r2SCAN+rVV10 gives RhSr2Si (R3m) a permittivity at 633 nm (ε1) of -6.9 and a permittivity at 633 nm (ε2) of 7.4.
r2SCAN meta-GGA gives ScCoNi2C (P4/mmm) a permittivity at 633 nm (ε1) of 5.4 and a permittivity at 633 nm (ε2) of 15.
r2SCAN meta-GGA gives CuPd2Ni (P4/mmm) a permittivity at 633 nm (ε1) of -13 and a permittivity at 633 nm (ε2) of 20.
r2SCAN meta-GGA gives YTh2P3 (Immm) a permittivity at 633 nm (ε1) of 5.7 and a permittivity at 633 nm (ε2) of 2.7.
r2SCAN meta-GGA predicts that Au2NiLa (Cmcm) has a permittivity at 633 nm (ε1) of -0.30 and a permittivity at 633 nm (ε2) of 19.
r2SCAN+rVV10 predicts that ZrSc3Sb4 (Cmmm) has a permittivity at 633 nm (ε1) of 9.8 and a permittivity at 633 nm (ε2) of 15.
r2SCAN meta-GGA predicts that Sc2Ni12P7 (P-6) has a permittivity at 633 nm (ε1) of 1.2 and a permittivity at 633 nm (ε2) of 16.
r2SCAN meta-GGA predicts that AlNi2Sc (P63/mmc) has a permittivity at 633 nm (ε1) of 1.9 and a permittivity at 633 nm (ε2) of 15.
r2SCAN meta-GGA predicts that Mg12RhIn3 (P4/mmm) has a permittivity at 633 nm (ε1) of -23 and a permittivity at 633 nm (ε2) of 17.
r2SCAN meta-GGA predicts that ZnIr2Si (Fm-3m) has a permittivity at 633 nm (ε1) of 3.4 and a permittivity at 633 nm (ε2) of 17.
r2SCAN meta-GGA gives ThNi2Al3 (P6/mmm) a permittivity at 633 nm (ε1) of 0.35 and a permittivity at 633 nm (ε2) of 24.
r2SCAN meta-GGA gives Sc2MgZn3 (P-3m1) a permittivity at 633 nm (ε1) of 0.90 and a permittivity at 633 nm (ε2) of 15.
r2SCAN meta-GGA predicts that Pb3NiLu5 (P63/mcm) has a permittivity at 633 nm (ε1) of 2.0 and a permittivity at 633 nm (ε2) of 19.
r2SCAN meta-GGA predicts that Sc6Pd5Ga (Cmmm) has a permittivity at 633 nm (ε1) of -4.3 and a permittivity at 633 nm (ε2) of 6.6.
r2SCAN meta-GGA gives AlFe3 (P2/m) a permittivity at 633 nm (ε1) of -3.7 and a permittivity at 633 nm (ε2) of 18.
r2SCAN meta-GGA gives La2B3Cl (P-6m2) a permittivity at 633 nm (ε1) of 4.2 and a permittivity at 633 nm (ε2) of 14.
r2SCAN meta-GGA predicts that Sn4InMg3 (P4/mmm) has a permittivity at 633 nm (ε1) of -30 and a permittivity at 633 nm (ε2) of 24.
r2SCAN+rVV10 predicts that Ba3Pd6Sb2As (P-3m1) has a permittivity at 633 nm (ε1) of 2.0 and a permittivity at 633 nm (ε2) of 13.
r2SCAN meta-GGA gives Ga2IrNiLa (I-4m2) a permittivity at 633 nm (ε1) of -4.4 and a permittivity at 633 nm (ε2) of 16.
r2SCAN meta-GGA gives Ga2Pd3La (P6/mmm) a permittivity at 633 nm (ε1) of -4.0 and a permittivity at 633 nm (ε2) of 14.
r2SCAN meta-GGA predicts that GaZnNiLi (F-43m) has a permittivity at 633 nm (ε1) of -4.2 and a permittivity at 633 nm (ε2) of 10.
r2SCAN meta-GGA predicts that Al2CuPt9 (P4/mmm) has a permittivity at 633 nm (ε1) of 0.53 and a permittivity at 633 nm (ε2) of 35.
r2SCAN meta-GGA predicts that Ag7Al3 (Pm) has a permittivity at 633 nm (ε1) of -16 and a permittivity at 633 nm (ε2) of 14.
r2SCAN meta-GGA gives GaPt2Sc2 (C2/c) a permittivity at 633 nm (ε1) of -2.0 and a permittivity at 633 nm (ε2) of 15.
r2SCAN meta-GGA predicts that Pt9Cu2Au (P4/mmm) has a permittivity at 633 nm (ε1) of -19 and a permittivity at 633 nm (ε2) of 22.
r2SCAN meta-GGA gives Ni6GeSb (P4/mmm) a permittivity at 633 nm (ε1) of -13 and a permittivity at 633 nm (ε2) of 24.
r2SCAN meta-GGA predicts that KTl3C4O12 (R32) has a permittivity at 633 nm (ε1) of 3.7 and a permittivity at 633 nm (ε2) of 1.6.
r2SCAN meta-GGA predicts that IrRh3Ca2 (P63/mmc) has a permittivity at 633 nm (ε1) of -5.1 and a permittivity at 633 nm (ε2) of 21.
r2SCAN meta-GGA predicts that Mg4Ba3Si4 (Immm) has a permittivity at 633 nm (ε1) of 19 and a permittivity at 633 nm (ε2) of 22.
r2SCAN meta-GGA predicts that Zn3CuY4 (P4/mmm) has a permittivity at 633 nm (ε1) of 1.0 and a permittivity at 633 nm (ε2) of 15.
r2SCAN+rVV10 gives Pd2FrCl8 (P2/m) a permittivity at 633 nm (ε1) of 4.4 and a permittivity at 633 nm (ε2) of 4.2.
r2SCAN meta-GGA gives Al6GaAg3 (P-3m1) a permittivity at 633 nm (ε1) of -35 and a permittivity at 633 nm (ε2) of 28.